MnCrSb2O8 in Cmmm / hybrid DFT (HSE06) / ε_inf: 4.42 / RI: 2.10 / n_max − n_min: 0.257 / electronic zero-frequency reflectivity R(0): 0.126 / electronic polarisability: 16.8 Å³ per formula unit
BaFe2OS2 in Pmmn / hybrid DFT (HSE06) / ε_inf: 6.22 / RI: 2.49 / n_max − n_min: 0.639 / electronic zero-frequency reflectivity R(0): 0.183 / electronic polarisability: 18.5 Å³ per formula unit
KOH in P21/c / hybrid DFT (HSE06) / ε_inf: 2.30 / RI: 1.52 / n_max − n_min: 0.015 / electronic zero-frequency reflectivity R(0): 0.042 / electronic polarisability: 2.93 Å³ per formula unit; vs measured: KOH (P21/m): refractive index = 1.492 (at 589 nm, middle principal value)
Sr3AlO4F in I4/mcm / hybrid DFT (HSE06) / ε_inf: 3.09 / RI: 1.76 / n_max − n_min: 0.006 / electronic zero-frequency reflectivity R(0): 0.075 / electronic polarisability: 12.5 Å³ per formula unit